Computed values

formula & system & method & remark & thermochemical threshold energy at 0 K [eV] \\
\hline
the gas-phase ion-pair formation e⁻ + Pt(CO)3(NMe3) → Pt(CO)3⁻ + NMe3⁺ + e⁻ & - & B2GP-PLYP-D3(BJ)//ωB97X-D3(BJ) & not checked against measurements & 6.93 \\
gas-phase dissociative ionization e⁻ + GeCl2(SMe2) → GeCl(SMe2)⁺ + Cl + 2 e⁻ & - & CCSD(T)//ωB97X-D3(BJ) & not checked against measurements & 10.30 \\
gas-phase dissociative electron attachment e⁻ + NbCl4(OiPr) → NbCl3(OiPr)⁻ + Cl & - & PBE0-D3(BJ)//ωB97X-D3(BJ) & not checked against measurements & 1.43 \\
gas-phase dissociative electron attachment e⁻ + BMe2(NC4H8) → BMe2⁻ + NC4H8 & ligand: pyrrolidino & B2GP-PLYP-D3(BJ)//ωB97X-D3(BJ) & not checked against measurements & 5.33 \\
gas-phase dissociative electron attachment e⁻ + W(CO)5(PMe3) → W(CO)4(PMe3)⁻ + CO & - & ωB97M-V//ωB97X-D3(BJ) & not checked against measurements & 0.42 \\
gas-phase dissociative ionization e⁻ + SbH2(NEt2) → SbH(NEt2)⁺ + H + 2 e⁻ & - & PBE0-D3(BJ)//ωB97X-D3(BJ) & not checked against measurements & 9.09 \\
the gas-phase ion-pair formation e⁻ + CrO2H(NMe2) → Cr(O)H(NMe2)⁺ + O⁻ + e⁻ & - & PBE0-D3(BJ)//ωB97X-D3(BJ) & not checked against measurements; the double hybrid and the other functionals disagree & 11.61 \\
gas-phase dissociative electron attachment e⁻ + YCl2(OiPr) → YCl2 + OiPr⁻ & - & CCSD(T)//ωB97X-D3(BJ) & not checked against measurements & 3.43 \\
gas-phase dissociative ionization e⁻ + SnEt2Cl2 → SnEtCl2⁺ + C2H5 + 2 e⁻ & - & CCSD(T)//ωB97X-D3(BJ) & not checked against measurements & 10.45 \\
gas-phase dissociative ionization e⁻ + BPhCl2 → BPhCl⁺ + Cl + 2 e⁻ & - & CCSD(T)//ωB97X-D3(BJ) & not checked against measurements & 11.59 \\
the gas-phase dissociative ionization e⁻ + Ru(dmae) → Ru⁺ + dmae + 2 e⁻ & dmae: 2-dimethylaminoethoxo & CCSD(T)//ωB97X-D3(BJ) & not checked against measurements; a large triples correction; a ground state's spin is unsure; spin-contaminated; an atom's spin-orbit lowering may be too small & 10.64 \\
gas-phase dissociative ionization e⁻ + YCl3(PMe3) → YCl3 + PMe3⁺ + 2 e⁻ & - & B2GP-PLYP-D3(BJ)//ωB97X-D3(BJ) & not checked against measurements & 9.30 \\
dissociative electron ionisation of an isolated Co(OAc)$_3$ molecule into Co(OAc)$_2$⁺, neutral OAc and 2 outgoing electrons & - & ωB97M-V//ωB97X-D3(BJ) & not checked against measurements; far from the other functionals & 11.07 \\
the gas-phase ion-pair formation e⁻ + AlCl2(OSiMe3) → AlCl(OSiMe3)⁺ (rearranged) + Cl⁻ + e⁻ & - & CCSD(T)//ωB97X-D3(BJ) & not checked against measurements & 8.35 \\
gas-phase dissociative electron attachment e⁻ + SbMe2(NEtMe) → SbMe(NEtMe)⁻ + CH3 & - & ωB97M-V//ωB97X-D3(BJ) & not checked against measurements & 1.52 \\
hfac⁺ (rearranged) + GaCl$_2$ + 2 e⁻ dissociative-ionization channel of e⁻ + GaCl$_2$(hfac) in the gas phase & hfac: hexafluoroacetylacetonato & PBE0-D3(BJ)//ωB97X-D3(BJ) & not checked against measurements & 14.34 \\